Relaxed structures from a DFT study of Co(CH2CHCH2)(CO)3 adsorbed on Co/Si-terminated CoSi(100) precovered with 5.1 I per nm²

They can include metastable forms and reference structures, such as a clean host or a free molecule. Learned potentials proposed many of the starting structures, and made any amorphous part.

A slab (Co64I8Si64), relaxed in rev-vdW-DF2 with the first 64 atoms held:
136
Lattice="12.4992 0 0 0 12.4992 0 0 0 22.5" pbc="T T F"
Co 0 2.219 6
Co 6.25 2.219 6
Co 3.125 5.344 6
Co 9.374 5.344 6
Co 0 8.469 6
Co 6.25 8.469 6
Co 3.125 11.594 6
Co 9.374 11.594 6
Si 0.983 0 6.055
Si 7.232 0 6.055
Si 4.107 3.125 6.055
Si 10.357 3.125 6.055
Si 0.983 6.25 6.055
Si 7.232 6.25 6.055
Si 4.107 9.374 6.055
Si 10.357 9.374 6.055
Si 4.687 0.58 6.874
Si 10.937 0.58 6.874
Co 2.468 1.562 6.929
Co 8.718 1.562 6.929
Si 1.562 3.704 6.874
Si 7.812 3.704 6.874
Co 5.593 4.687 6.929
Co 11.842 4.687 6.929
Si 4.687 6.829 6.874
Si 10.937 6.829 6.874
Co 2.468 7.812 6.929
Co 8.718 7.812 6.929
Si 1.562 9.954 6.874
Si 7.812 9.954 6.874
Co 5.593 10.937 6.929
Co 11.842 10.937 6.929
Co 4.687 2.468 8.21
Co 10.937 2.468 8.21
Co 1.562 5.593 8.21
Co 7.812 5.593 8.21
Co 4.687 8.718 8.21
Co 10.937 8.718 8.21
Co 1.562 11.842 8.21
Co 7.812 11.842 8.21
Si 0.58 1.562 8.264
Si 6.829 1.562 8.264
Si 3.704 4.687 8.264
Si 9.954 4.687 8.264
Si 0.58 7.812 8.264
Si 6.829 7.812 8.264
Si 3.704 10.937 8.264
Si 9.954 10.937 8.264
Co 5.344 0 9.139
Co 11.594 0 9.139
Si 3.125 0.983 9.084
Si 9.374 0.983 9.084
Co 2.219 3.125 9.139
Co 8.469 3.125 9.139
Si 0 4.107 9.084
Si 6.25 4.107 9.084
Co 5.344 6.25 9.139
Co 11.594 6.25 9.139
Si 3.125 7.232 9.084
Si 9.374 7.232 9.084
Co 2.219 9.374 9.139
Co 8.469 9.374 9.139
Si 0 10.357 9.084
Si 6.25 10.357 9.084
Co 0.016 2.219 10.417
Co 6.265 2.219 10.417
Co 3.14 5.344 10.417
Co 9.39 5.344 10.417
Co 0.016 8.468 10.417
Co 6.266 8.468 10.417
Co 3.141 11.593 10.417
Co 9.39 11.593 10.417
Si 4.112 3.116 10.484
Si 10.362 3.116 10.485
Si 0.988 6.242 10.485
Si 7.237 6.241 10.485
Si 4.112 9.366 10.485
Si 10.362 9.366 10.485
Si 0.988 12.491 10.485
Si 7.237 12.491 10.485
Si 4.7 0.554 11.323
Si 10.95 0.554 11.322
Co 2.486 1.533 11.332
Co 8.735 1.533 11.331
Si 1.576 3.679 11.323
Si 7.825 3.679 11.322
Co 5.61 4.657 11.331
Co 11.86 4.658 11.331
Si 4.7 6.804 11.322
Si 10.95 6.804 11.323
Co 2.486 7.782 11.332
Co 8.735 7.782 11.331
Si 1.575 9.929 11.322
Si 7.825 9.929 11.323
Co 5.61 10.907 11.331
Co 11.86 10.907 11.331
Co 4.724 2.488 12.586
Co 10.975 2.488 12.586
Co 1.601 5.613 12.586
Co 7.85 5.613 12.586
Co 4.725 8.738 12.586
Co 10.975 8.738 12.586
Co 1.6 11.863 12.586
Co 7.85 11.863 12.586
Si 0.565 1.517 12.79
Si 6.815 1.517 12.79
Si 3.69 4.642 12.791
Si 9.94 4.642 12.79
Si 0.566 7.767 12.791
Si 6.815 7.767 12.79
Si 3.69 10.892 12.79
Si 9.94 10.892 12.791
Si 3.244 0.917 13.54
Si 9.493 0.917 13.54
Co 2.207 3.019 13.464
Co 8.456 3.019 13.464
Si 0.119 4.042 13.539
Si 6.368 4.042 13.539
Co 5.332 6.143 13.464
Co 11.581 6.143 13.464
Si 3.244 7.167 13.54
Si 9.493 7.166 13.539
Co 2.207 9.269 13.464
Co 8.456 9.268 13.464
Si 0.119 10.291 13.539
Si 6.369 10.291 13.539
Co 5.331 12.393 13.465
Co 11.581 12.393 13.464
I 2.49 2.099 15.869
I 8.738 2.1 15.869
I 5.613 5.223 15.869
I 11.865 5.222 15.868
I 8.739 8.347 15.869
I 2.488 8.35 15.869
I 5.615 11.473 15.869
I 11.863 11.474 15.869

A slab (Co64I8Si64), relaxed in rev-vdW-DF2 with the first 64 atoms held:
136
Lattice="12.4992 0 0 0 12.4992 0 0 0 22.5" pbc="T T F"
Co 0 2.219 6
Co 6.25 2.219 6
Co 3.125 5.344 6
Co 9.374 5.344 6
Co 0 8.469 6
Co 6.25 8.469 6
Co 3.125 11.594 6
Co 9.374 11.594 6
Si 0.983 0 6.055
Si 7.232 0 6.055
Si 4.107 3.125 6.055
Si 10.357 3.125 6.055
Si 0.983 6.25 6.055
Si 7.232 6.25 6.055
Si 4.107 9.374 6.055
Si 10.357 9.374 6.055
Si 4.687 0.58 6.874
Si 10.937 0.58 6.874
Co 2.468 1.562 6.929
Co 8.718 1.562 6.929
Si 1.562 3.704 6.874
Si 7.812 3.704 6.874
Co 5.593 4.687 6.929
Co 11.842 4.687 6.929
Si 4.687 6.829 6.874
Si 10.937 6.829 6.874
Co 2.468 7.812 6.929
Co 8.718 7.812 6.929
Si 1.562 9.954 6.874
Si 7.812 9.954 6.874
Co 5.593 10.937 6.929
Co 11.842 10.937 6.929
Co 4.687 2.468 8.21
Co 10.937 2.468 8.21
Co 1.562 5.593 8.21
Co 7.812 5.593 8.21
Co 4.687 8.718 8.21
Co 10.937 8.718 8.21
Co 1.562 11.842 8.21
Co 7.812 11.842 8.21
Si 0.58 1.562 8.264
Si 6.829 1.562 8.264
Si 3.704 4.687 8.264
Si 9.954 4.687 8.264
Si 0.58 7.812 8.264
Si 6.829 7.812 8.264
Si 3.704 10.937 8.264
Si 9.954 10.937 8.264
Co 5.344 0 9.139
Co 11.594 0 9.139
Si 3.125 0.983 9.084
Si 9.374 0.983 9.084
Co 2.219 3.125 9.139
Co 8.469 3.125 9.139
Si 0 4.107 9.084
Si 6.25 4.107 9.084
Co 5.344 6.25 9.139
Co 11.594 6.25 9.139
Si 3.125 7.232 9.084
Si 9.374 7.232 9.084
Co 2.219 9.374 9.139
Co 8.469 9.374 9.139
Si 0 10.357 9.084
Si 6.25 10.357 9.084
Co 0.014 2.22 10.419
Co 6.264 2.22 10.419
Co 3.139 5.345 10.419
Co 9.389 5.345 10.419
Co 0.015 8.47 10.419
Co 6.264 8.47 10.419
Co 3.139 11.595 10.419
Co 9.389 11.595 10.419
Si 4.114 3.119 10.483
Si 10.363 3.119 10.483
Si 0.989 6.244 10.483
Si 7.239 6.244 10.483
Si 4.114 9.369 10.483
Si 10.363 9.369 10.483
Si 0.989 12.494 10.483
Si 7.239 12.494 10.483
Si 4.693 0.552 11.327
Si 10.943 0.552 11.327
Co 2.48 1.545 11.326
Co 8.729 1.545 11.326
Si 1.568 3.677 11.326
Si 7.818 3.677 11.326
Co 5.606 4.669 11.326
Co 11.855 4.669 11.326
Si 4.693 6.802 11.327
Si 10.943 6.802 11.327
Co 2.481 7.794 11.326
Co 8.73 7.794 11.326
Si 1.568 9.927 11.327
Si 7.818 9.927 11.327
Co 5.605 10.919 11.326
Co 11.855 10.919 11.326
Co 4.728 2.465 12.596
Co 10.978 2.465 12.596
Co 1.604 5.59 12.596
Co 7.854 5.59 12.596
Co 4.729 8.715 12.596
Co 10.978 8.715 12.596
Co 1.604 11.84 12.596
Co 7.853 11.84 12.596
Si 0.584 1.495 12.805
Si 6.834 1.495 12.805
Si 3.709 4.62 12.804
Si 9.958 4.62 12.804
Si 0.584 7.744 12.804
Si 6.834 7.744 12.804
Si 3.709 10.869 12.805
Si 9.958 10.869 12.805
Si 3.213 0.905 13.538
Si 9.463 0.905 13.538
Co 2.228 2.985 13.49
Co 8.477 2.985 13.49
Si 0.09 4.029 13.538
Si 6.34 4.029 13.537
Co 5.353 6.108 13.49
Co 11.603 6.108 13.49
Si 3.214 7.155 13.538
Si 9.463 7.155 13.538
Co 2.228 9.233 13.491
Co 8.478 9.234 13.491
Si 0.089 10.279 13.538
Si 6.338 10.28 13.538
Co 5.353 12.358 13.491
Co 11.602 12.358 13.491
I 4.534 0.206 15.879
I 10.784 0.206 15.879
I 1.41 3.328 15.88
I 7.66 3.331 15.879
I 4.535 6.457 15.879
I 10.784 6.455 15.879
I 1.41 9.581 15.879
I 7.659 9.58 15.879

A slab (Co64I8Si64), relaxed in rev-vdW-DF2 with the first 64 atoms held:
136
Lattice="12.4992 0 0 0 12.4992 0 0 0 22.5" pbc="T T F"
Co 0 2.219 6
Co 6.25 2.219 6
Co 3.125 5.344 6
Co 9.374 5.344 6
Co 0 8.469 6
Co 6.25 8.469 6
Co 3.125 11.594 6
Co 9.374 11.594 6
Si 0.983 0 6.055
Si 7.232 0 6.055
Si 4.107 3.125 6.055
Si 10.357 3.125 6.055
Si 0.983 6.25 6.055
Si 7.232 6.25 6.055
Si 4.107 9.374 6.055
Si 10.357 9.374 6.055
Si 4.687 0.58 6.874
Si 10.937 0.58 6.874
Co 2.468 1.562 6.929
Co 8.718 1.562 6.929
Si 1.562 3.704 6.874
Si 7.812 3.704 6.874
Co 5.593 4.687 6.929
Co 11.842 4.687 6.929
Si 4.687 6.829 6.874
Si 10.937 6.829 6.874
Co 2.468 7.812 6.929
Co 8.718 7.812 6.929
Si 1.562 9.954 6.874
Si 7.812 9.954 6.874
Co 5.593 10.937 6.929
Co 11.842 10.937 6.929
Co 4.687 2.468 8.21
Co 10.937 2.468 8.21
Co 1.562 5.593 8.21
Co 7.812 5.593 8.21
Co 4.687 8.718 8.21
Co 10.937 8.718 8.21
Co 1.562 11.842 8.21
Co 7.812 11.842 8.21
Si 0.58 1.562 8.264
Si 6.829 1.562 8.264
Si 3.704 4.687 8.264
Si 9.954 4.687 8.264
Si 0.58 7.812 8.264
Si 6.829 7.812 8.264
Si 3.704 10.937 8.264
Si 9.954 10.937 8.264
Co 5.344 0 9.139
Co 11.594 0 9.139
Si 3.125 0.983 9.084
Si 9.374 0.983 9.084
Co 2.219 3.125 9.139
Co 8.469 3.125 9.139
Si 0 4.107 9.084
Si 6.25 4.107 9.084
Co 5.344 6.25 9.139
Co 11.594 6.25 9.139
Si 3.125 7.232 9.084
Si 9.374 7.232 9.084
Co 2.219 9.374 9.139
Co 8.469 9.374 9.139
Si 0 10.357 9.084
Si 6.25 10.357 9.084
Co 0.014 2.22 10.422
Co 6.264 2.22 10.414
Co 3.139 5.344 10.414
Co 9.389 5.345 10.421
Co 0.014 8.47 10.414
Co 6.264 8.47 10.421
Co 3.139 11.594 10.422
Co 9.389 11.595 10.413
Si 4.111 3.117 10.487
Si 10.363 3.119 10.483
Si 0.987 6.241 10.487
Si 7.239 6.243 10.483
Si 4.114 9.368 10.483
Si 10.361 9.366 10.487
Si 0.989 12.494 10.483
Si 7.236 12.491 10.487
Si 10.943 0.549 11.327
Si 4.701 0.556 11.322
Co 2.492 1.532 11.335
Co 8.725 1.542 11.32
Si 1.577 3.681 11.323
Si 7.818 3.674 11.327
Co 5.601 4.666 11.319
Co 11.866 4.657 11.335
Si 4.693 6.799 11.327
Si 10.951 6.805 11.323
Co 2.476 7.791 11.319
Co 8.741 7.782 11.335
Si 1.568 9.924 11.327
Si 7.826 9.93 11.322
Co 5.616 10.906 11.335
Co 11.85 10.916 11.32
Co 4.732 2.487 12.598
Co 10.974 2.466 12.584
Co 1.607 5.612 12.598
Co 7.85 5.591 12.585
Co 4.725 8.715 12.584
Co 10.982 8.737 12.598
Co 1.599 11.84 12.584
Co 7.857 11.861 12.598
Si 0.581 1.502 12.798
Si 6.824 1.513 12.804
Si 3.699 4.638 12.805
Si 9.956 4.627 12.8
Si 0.574 7.763 12.803
Si 6.831 7.752 12.8
Si 3.705 10.877 12.797
Si 9.949 10.887 12.803
Si 3.235 0.91 13.543
Si 9.475 0.909 13.539
Co 2.203 3.022 13.458
Co 8.485 2.984 13.484
Si 0.109 4.034 13.543
Si 6.35 4.034 13.539
Co 5.361 6.108 13.484
Co 11.578 6.147 13.458
Si 3.226 7.159 13.539
Si 9.484 7.159 13.542
Co 2.236 9.233 13.484
Co 8.454 9.271 13.459
Si 0.1 10.284 13.539
Si 6.36 10.284 13.543
Co 5.329 12.397 13.458
Co 11.61 12.358 13.484
I 10.785 0.207 15.876
I 2.492 2.09 15.866
I 7.662 3.333 15.876
I 11.869 5.217 15.867
I 4.536 6.455 15.876
I 8.746 8.343 15.867
I 1.411 9.579 15.875
I 5.617 11.464 15.866

A slab (C6Co65H5I8O3Si64), relaxed in rev-vdW-DF2 with the first 64 atoms held:
151
Lattice="12.4992 0 0 0 12.4992 0 0 0 30" pbc="T T F"
Co 0 2.219 6
Co 6.25 2.219 6
Co 3.125 5.344 6
Co 9.374 5.344 6
Co 0 8.469 6
Co 6.25 8.469 6
Co 3.125 11.594 6
Co 9.374 11.594 6
Si 0.983 0 6.055
Si 7.232 0 6.055
Si 4.107 3.125 6.055
Si 10.357 3.125 6.055
Si 0.983 6.25 6.055
Si 7.232 6.25 6.055
Si 4.107 9.374 6.055
Si 10.357 9.374 6.055
Si 4.687 0.58 6.874
Si 10.937 0.58 6.874
Co 2.468 1.562 6.929
Co 8.718 1.562 6.929
Si 1.562 3.704 6.874
Si 7.812 3.704 6.874
Co 5.593 4.687 6.929
Co 11.842 4.687 6.929
Si 4.687 6.829 6.874
Si 10.937 6.829 6.874
Co 2.468 7.812 6.929
Co 8.718 7.812 6.929
Si 1.562 9.954 6.874
Si 7.812 9.954 6.874
Co 5.593 10.937 6.929
Co 11.842 10.937 6.929
Co 4.687 2.468 8.21
Co 10.937 2.468 8.21
Co 1.562 5.593 8.21
Co 7.812 5.593 8.21
Co 4.687 8.718 8.21
Co 10.937 8.718 8.21
Co 1.562 11.842 8.21
Co 7.812 11.842 8.21
Si 0.58 1.562 8.264
Si 6.829 1.562 8.264
Si 3.704 4.687 8.264
Si 9.954 4.687 8.264
Si 0.58 7.812 8.264
Si 6.829 7.812 8.264
Si 3.704 10.937 8.264
Si 9.954 10.937 8.264
Co 5.344 0 9.139
Co 11.594 0 9.139
Si 3.125 0.983 9.084
Si 9.374 0.983 9.084
Co 2.219 3.125 9.139
Co 8.469 3.125 9.139
Si 0 4.107 9.084
Si 6.25 4.107 9.084
Co 5.344 6.25 9.139
Co 11.594 6.25 9.139
Si 3.125 7.232 9.084
Si 9.374 7.232 9.084
Co 2.219 9.374 9.139
Co 8.469 9.374 9.139
Si 0 10.357 9.084
Si 6.25 10.357 9.084
Co 0.014 2.22 10.414
Co 6.265 2.221 10.421
Co 3.139 5.345 10.422
Co 9.389 5.345 10.414
Co 0.015 8.47 10.422
Co 6.263 8.469 10.414
Co 3.138 11.593 10.414
Co 9.389 11.594 10.422
Si 4.114 3.12 10.482
Si 10.361 3.117 10.487
Si 0.989 6.244 10.484
Si 7.236 6.242 10.488
Si 4.111 9.366 10.487
Si 10.363 9.368 10.483
Si 0.986 12.491 10.487
Si 7.239 12.493 10.482
Si 4.693 0.551 11.321
Si 10.951 0.556 11.323
Co 2.475 1.542 11.319
Co 8.742 1.533 11.334
Si 1.568 3.674 11.327
Si 7.827 3.682 11.323
Co 5.617 4.658 11.336
Co 11.85 4.666 11.321
Si 4.701 6.806 11.323
Si 10.943 6.799 11.328
Co 2.491 7.783 11.336
Co 8.725 7.791 11.321
Si 1.577 9.93 11.324
Si 7.818 9.923 11.327
Co 5.601 10.914 11.317
Co 11.866 10.906 11.335
Co 4.726 2.468 12.581
Co 10.981 2.486 12.6
Co 1.6 5.591 12.586
Co 7.856 5.612 12.601
Co 4.732 8.737 12.599
Co 10.973 8.715 12.585
Co 7.849 11.84 12.582
Co 1.607 11.861 12.601
Si 0.574 1.512 12.806
Si 6.833 1.506 12.795
Si 3.705 4.627 12.798
Si 9.949 4.638 12.805
Si 0.581 7.752 12.801
Si 6.824 7.762 12.806
Si 3.7 10.887 12.806
Si 9.954 10.876 12.798
Si 3.228 0.909 13.528
Si 9.482 0.909 13.542
Co 2.236 2.983 13.485
Co 8.453 3.022 13.46
Si 0.101 4.033 13.538
Si 6.359 4.035 13.545
Co 5.325 6.148 13.462
Co 11.611 6.107 13.488
Si 3.233 7.161 13.541
Si 9.474 7.16 13.541
Co 8.485 9.234 13.487
Co 2.202 9.271 13.464
Si 0.107 10.284 13.541
Si 6.349 10.286 13.538
Co 5.365 12.363 13.469
Co 11.576 12.395 13.459
I 4.595 0.239 15.861
I 8.731 2.082 15.867
I 1.435 3.334 15.885
I 5.596 5.189 15.865
I 10.788 6.458 15.879
I 2.49 8.354 15.881
I 7.647 9.598 15.875
I 11.84 11.467 15.869
H 2.386 11.454 17.522
H 1.18 0.932 18.497
C 2.14 11.49 18.585
O 3.973 2.706 18.851
C 1.482 0.108 19.146
H 3.299 9.733 19.113
C 3.801 1.608 19.164
O 6.175 11.372 19.181
C 5.123 11.809 19.367
C 2.666 10.538 19.49
Co 3.512 12.453 19.705
H 0.911 0.002 20.07
H 2.145 10.325 20.424
C 3.361 0.078 21.494
O 3.322 0.18 22.64

A slab (C6Co65H5I8O3Si64), relaxed in rev-vdW-DF2 with the first 64 atoms held:
151
Lattice="12.4992 0 0 0 12.4992 0 0 0 30" pbc="T T F"
Co 0 2.219 6
Co 6.25 2.219 6
Co 3.125 5.344 6
Co 9.374 5.344 6
Co 0 8.469 6
Co 6.25 8.469 6
Co 3.125 11.594 6
Co 9.374 11.594 6
Si 0.983 0 6.055
Si 7.232 0 6.055
Si 4.107 3.125 6.055
Si 10.357 3.125 6.055
Si 0.983 6.25 6.055
Si 7.232 6.25 6.055
Si 4.107 9.374 6.055
Si 10.357 9.374 6.055
Si 4.687 0.58 6.874
Si 10.937 0.58 6.874
Co 2.468 1.562 6.929
Co 8.718 1.562 6.929
Si 1.562 3.704 6.874
Si 7.812 3.704 6.874
Co 5.593 4.687 6.929
Co 11.842 4.687 6.929
Si 4.687 6.829 6.874
Si 10.937 6.829 6.874
Co 2.468 7.812 6.929
Co 8.718 7.812 6.929
Si 1.562 9.954 6.874
Si 7.812 9.954 6.874
Co 5.593 10.937 6.929
Co 11.842 10.937 6.929
Co 4.687 2.468 8.21
Co 10.937 2.468 8.21
Co 1.562 5.593 8.21
Co 7.812 5.593 8.21
Co 4.687 8.718 8.21
Co 10.937 8.718 8.21
Co 1.562 11.842 8.21
Co 7.812 11.842 8.21
Si 0.58 1.562 8.264
Si 6.829 1.562 8.264
Si 3.704 4.687 8.264
Si 9.954 4.687 8.264
Si 0.58 7.812 8.264
Si 6.829 7.812 8.264
Si 3.704 10.937 8.264
Si 9.954 10.937 8.264
Co 5.344 0 9.139
Co 11.594 0 9.139
Si 3.125 0.983 9.084
Si 9.374 0.983 9.084
Co 2.219 3.125 9.139
Co 8.469 3.125 9.139
Si 0 4.107 9.084
Si 6.25 4.107 9.084
Co 5.344 6.25 9.139
Co 11.594 6.25 9.139
Si 3.125 7.232 9.084
Si 9.374 7.232 9.084
Co 2.219 9.374 9.139
Co 8.469 9.374 9.139
Si 0 10.357 9.084
Si 6.25 10.357 9.084
Co 0.016 2.219 10.417
Co 6.265 2.22 10.417
Co 3.141 5.343 10.416
Co 9.39 5.344 10.417
Co 0.015 8.468 10.416
Co 6.265 8.468 10.416
Co 3.14 11.594 10.416
Co 9.39 11.594 10.416
Si 4.112 3.117 10.486
Si 10.362 3.117 10.486
Si 0.987 6.241 10.485
Si 7.237 6.241 10.485
Si 4.112 9.367 10.484
Si 10.362 9.366 10.485
Si 0.988 12.492 10.485
Si 7.237 12.492 10.484
Si 4.7 0.556 11.322
Si 10.95 0.555 11.322
Co 2.485 1.533 11.332
Co 8.735 1.534 11.332
Si 1.575 3.678 11.324
Si 7.825 3.68 11.323
Co 5.61 4.658 11.332
Co 11.86 4.658 11.332
Si 4.701 6.804 11.321
Si 10.95 6.804 11.323
Co 2.485 7.783 11.33
Co 8.735 7.782 11.332
Si 1.575 9.93 11.321
Si 7.826 9.929 11.321
Co 5.61 10.908 11.329
Co 11.859 10.908 11.331
Co 4.726 2.488 12.588
Co 10.975 2.487 12.587
Co 1.601 5.611 12.586
Co 7.851 5.612 12.587
Co 4.725 8.738 12.585
Co 10.975 8.737 12.587
Co 1.601 11.862 12.587
Co 7.851 11.863 12.586
Si 0.566 1.516 12.793
Si 6.816 1.518 12.792
Si 3.691 4.64 12.793
Si 9.941 4.643 12.793
Si 0.567 7.767 12.79
Si 6.816 7.766 12.79
Si 3.692 10.892 12.791
Si 9.94 10.891 12.791
Si 3.245 0.916 13.539
Si 9.493 0.918 13.539
Co 2.207 3.016 13.469
Co 8.457 3.019 13.468
Si 0.119 4.042 13.543
Si 6.368 4.044 13.543
Co 5.332 6.144 13.465
Co 11.584 6.143 13.466
Si 3.243 7.164 13.531
Si 9.495 7.167 13.544
Co 2.207 9.27 13.466
Co 8.456 9.269 13.466
Si 0.118 10.292 13.536
Si 6.368 10.29 13.531
Co 5.333 12.392 13.464
Co 11.581 12.391 13.466
I 2.489 2.094 15.878
I 8.743 2.107 15.873
I 5.614 5.242 15.873
I 11.88 5.24 15.874
I 2.494 8.345 15.863
I 8.728 8.342 15.868
I 5.63 11.492 15.871
I 11.854 11.497 15.877
H 2.544 11.101 17.493
O 5.637 8.774 18.612
C 2.463 11.282 18.568
H 0.521 10.341 18.796
H 4.505 11.984 18.814
C 4.631 9.164 19.023
C 1.343 10.843 19.308
C 3.567 11.756 19.32
O 1.589 7.273 19.393
C 2.198 8.248 19.492
Co 3.103 9.744 19.703
H 3.394 12.303 20.248
H 1.085 11.328 20.251
C 3.274 9.881 21.487
O 3.43 9.925 22.627

A slab (C6Co65H5I8O3Si64), relaxed in rev-vdW-DF2 with the first 64 atoms held:
151
Lattice="12.4992 0 0 0 12.4992 0 0 0 30" pbc="T T F"
Co 0 2.219 6
Co 6.25 2.219 6
Co 3.125 5.344 6
Co 9.374 5.344 6
Co 0 8.469 6
Co 6.25 8.469 6
Co 3.125 11.594 6
Co 9.374 11.594 6
Si 0.983 0 6.055
Si 7.232 0 6.055
Si 4.107 3.125 6.055
Si 10.357 3.125 6.055
Si 0.983 6.25 6.055
Si 7.232 6.25 6.055
Si 4.107 9.374 6.055
Si 10.357 9.374 6.055
Si 4.687 0.58 6.874
Si 10.937 0.58 6.874
Co 2.468 1.562 6.929
Co 8.718 1.562 6.929
Si 1.562 3.704 6.874
Si 7.812 3.704 6.874
Co 5.593 4.687 6.929
Co 11.842 4.687 6.929
Si 4.687 6.829 6.874
Si 10.937 6.829 6.874
Co 2.468 7.812 6.929
Co 8.718 7.812 6.929
Si 1.562 9.954 6.874
Si 7.812 9.954 6.874
Co 5.593 10.937 6.929
Co 11.842 10.937 6.929
Co 4.687 2.468 8.21
Co 10.937 2.468 8.21
Co 1.562 5.593 8.21
Co 7.812 5.593 8.21
Co 4.687 8.718 8.21
Co 10.937 8.718 8.21
Co 1.562 11.842 8.21
Co 7.812 11.842 8.21
Si 0.58 1.562 8.264
Si 6.829 1.562 8.264
Si 3.704 4.687 8.264
Si 9.954 4.687 8.264
Si 0.58 7.812 8.264
Si 6.829 7.812 8.264
Si 3.704 10.937 8.264
Si 9.954 10.937 8.264
Co 5.344 0 9.139
Co 11.594 0 9.139
Si 3.125 0.983 9.084
Si 9.374 0.983 9.084
Co 2.219 3.125 9.139
Co 8.469 3.125 9.139
Si 0 4.107 9.084
Si 6.25 4.107 9.084
Co 5.344 6.25 9.139
Co 11.594 6.25 9.139
Si 3.125 7.232 9.084
Si 9.374 7.232 9.084
Co 2.219 9.374 9.139
Co 8.469 9.374 9.139
Si 0 10.357 9.084
Si 6.25 10.357 9.084
Co 0.033 2.208 10.432
Co 6.248 2.222 10.435
Co 9.365 5.331 10.43
Co 3.135 5.353 10.428
Co 0.018 8.472 10.403
Co 6.246 8.455 10.425
Co 3.114 11.593 10.431
Co 9.412 11.595 10.422
Si 0.985 0 10.499
Si 4.102 3.12 10.512
Si 10.374 3.118 10.471
Si 7.225 6.234 10.512
Si 0.985 6.257 10.476
Si 4.104 9.367 10.478
Si 10.359 9.383 10.455
Si 7.25 12.492 10.458
Si 4.708 0.564 11.287
Si 10.972 0.555 11.323
Co 8.757 1.543 11.299
Si 1.576 3.68 11.33
Si 7.827 3.702 11.307
Co 11.851 4.675 11.319
Si 4.684 6.811 11.348
Si 10.943 6.783 11.288
Co 8.701 7.791 11.343
Si 7.834 9.934 11.296
Si 1.554 9.952 11.307
Co 5.624 10.898 11.294
Co 11.865 10.941 11.338
Co 2.493 1.523 11.389
Co 5.596 4.671 11.371
Co 2.438 7.831 11.35
Co 10.94 8.665 12.513
Co 10.993 2.462 12.589
Co 1.572 5.615 12.591
Co 4.679 8.726 12.6
Co 7.862 11.841 12.554
Si 6.866 1.479 12.727
Co 4.725 2.46 12.697
Co 7.88 5.611 12.707
Si 3.741 10.887 12.742
Si 0.583 1.527 12.799
Si 9.97 4.598 12.783
Si 3.68 4.731 12.751
Si 6.783 7.857 12.761
Si 9.962 10.907 12.841
Co 1.553 11.787 12.758
Si 0.57 7.733 12.863
Co 8.457 2.974 13.441
Si 12.373 10.124 13.426
Co 5.373 12.368 13.379
Si 3.265 0.868 13.499
Si 9.463 0.895 13.454
Co 2.223 3.062 13.51
Si 6.353 3.987 13.464
Si 0.057 4.059 13.508
Co 11.536 6.117 13.522
Si 3.112 7.234 13.538
Si 9.474 7.215 13.48
Co 8.486 9.287 13.487
Si 6.365 10.285 13.52
Co 5.346 6.177 13.617
Co 2.218 9.331 13.579
Co 11.564 12.358 13.645
C 1.802 11.983 14.613
O 2.615 0.343 15.102
I 7.408 6.106 15.31
I 4.791 2.805 15.383
C 2.597 9.616 15.372
Co 0.854 10.602 15.359
C 11.331 0.2 15.691
H 11.771 1.208 15.715
I 5.762 11.6 15.81
H 10.255 0.211 15.885
I 8.592 2.434 15.917
I 1.107 3.289 15.862
I 3.901 6.367 15.874
I 11.007 6.045 15.96
I 8.918 9.555 15.961
O 3.314 9.487 16.293
C 0.309 9.22 16.375
C 11.969 11.737 16.56
H 1.391 0.177 16.968
H 11.287 10.988 16.974
C 0.783 11.778 17.072
O 0.201 8.488 17.256
H 1.027 11.148 17.93
